compound, space group, functional, density [g/cm³], energy above competing phases [meV/atom], cohesive energy [eV/atom]
Pb2Hf2Ge11O30, P-31m, r²SCAN+rVV10, 7.43, 40, 5.34
trigonal RbSr₂NF₂, "P-3m1, #164", r²SCAN+rVV10, 4.45, 22, 4.27